First-principles data

Task: estimate the HSE06 on r²SCAN geometries result for a single Y impurity in phosphosilicate glass at 1 P : 8 Si (net charge +3, Fermi energy at midgap, cell average over ground-state sites) (remark: not checked against measurements; the glass is a bond-switching model).
Answer: solution energy (against a free Y atom) -5.32 eV

Task: estimate the r2SCAN meta-GGA result for interstitial P in titanium mononitride [Fm-3m] (energetically most favorable site, P from gaseous P2 dislodges N and takes its place, 6 Ti and 2 N around P, host N moved off regular sites) (remark: not checked against measurements; the small cell strains the interstitial, raising its energy).
Answer: solution energy (without zero-point energy) 7.44 eV and solution energy (with zero-point energy) 7.50 eV

Q: What does r2SCAN meta-GGA give for interstitial Mo in rhodium silicide [Pnma] (remark: not checked against measurements; it pushes an atom of Rh off its site)?
A: The solution energy (against bulk Mo) is 4.25 eV.

Task: estimate the r²SCAN on r²SCAN+rVV10 geometries result for one Kr atom in amorphous TiSi2O6 (at one cell's lowest site, centred 3.07 Å from the nearest atom of the undisturbed glass, closest contact Kr to O 3.17 Å) (remark: not checked against measurements; a learned potential made the glass).
Answer: solution energy (from the free gas, negative if bound) -0.02 eV

Task: estimate the RPBE on rescaled r²SCAN geometries result for B trapped at a vacancy of C in ZrC [Fm-3m] (B next to 6 Zr, including the vacancy's formation, B taken from α-rhombohedral B, removed C referred to the pure element) (remark: not checked against measurements).
Answer: solution energy (without zero-point energy) 1.07 eV

Q: What does RPBE on r²SCAN geometries give for a Li dopant on a Ti site in titanium monocarbide [Fm-3m] (remark: not checked against measurements)?
A: The solution energy (against bulk Li and bulk Ti) is 5.37 eV.

Q: What does r²SCAN+rVV10 on rescaled r²SCAN geometries give for the bound Cl–vacancy pair, with the vacancy on the P site, in molybdenum phosphide [P-6m2] (Cl neighbouring 6 Mo and 2 P, vacancy creation included, Cl from HCl precursor giving off H₂, P removed to its elemental phase) (remark: not checked against measurements)?
A: The solution energy (without zero-point energy) is 3.87 eV and the solution energy (with zero-point energy from r2SCAN) is 3.88 eV.

Task: estimate the r²SCAN+rVV10 result for one H2O molecule in GeO₂ glass (lowest-energy interstitial site of one cell, centre 1.74 Å from the nearest pristine host atom, shortest contact with the host H···O 1.75 Å) (remark: not checked against measurements; a learned potential made the glass).
Answer: solution energy (from the free gas, negative if bound) -0.75 eV and zero-point correction to the solution energy 0.12 eV

Q: What does r2SCAN meta-GGA give for interstitial I in IrAl [Pm-3m] (ground-state site, I next to 2 Al and 4 Ir, Al displaced from lattice positions, reference I2(g)) (remark: not checked against measurements; the real crystal is probably full of vacancies, unlike this ideal one; the small cell strains the interstitial, raising its energy)?
A: The solution energy (without zero-point energy) is 14.37 eV and the solution energy (with zero-point energy) is 14.41 eV.

Q: What does r2SCAN meta-GGA give for interstitial Pd in titanium silicocarbide [P6₃/mmc] (remark: not checked against measurements)?
A: The solution energy (against bulk Pd) is 0.38 eV.

Q: What does RPBE on r²SCAN geometries give for interstitial Cd in TaN [P-62m] (remark: not checked against measurements; may not be converged with the cell's size; it pushes an atom of N off its site)?
A: The solution energy (against bulk Cd) is 11.15 eV.

Q: What does optB86b-vdW on r²SCAN geometries give for a Li dopant on an Au site in purple gold [Fm-3m] (element-rich limits at μi = μi(pure element) or where a vacancy formation energy reaches zero, other compounds neglected) (remark: not checked against measurements)?
A: The solution energy (Au-rich, Li from bulk Li) is 2.22 eV and the solution energy (Al-rich, Li from bulk Li) is 0.90 eV.

Q: What does PBEsol on r²SCAN geometries give for a Mn dopant on a Nb site in niobium diboride [P6/mmm] (remark: not checked against measurements)?
A: The solution energy (against bulk Mn and bulk Nb) is 1.69 eV.

Task: estimate the optB86b-vdW on r²SCAN geometries result for interstitial Nb in VN [P-6m2] (remark: not checked against measurements; it pushes an atom of V off its site).
Answer: solution energy (against bulk Nb) 9.62 eV

Task: estimate the PBEsol on r²SCAN geometries result for Ru_i in amorphous GeO₂ (net charge +3, Fermi energy at midgap, cell average over ground-state sites) (remark: not checked against measurements; a learned potential made the glass).
Answer: solution energy (against bulk Ru) 4.26 eV and solution energy (against a free Ru atom) -3.51 eV

Task: estimate the r2SCAN meta-GGA result for Rh_i in amorphous TeO₂ (net charge +2, Fermi energy at midgap, cell average over ground-state sites) (remark: not checked against measurements; a learned potential made the glass).
Answer: solution energy (against bulk Rh) 1.50 eV and solution energy (against a free Rh atom) -3.91 eV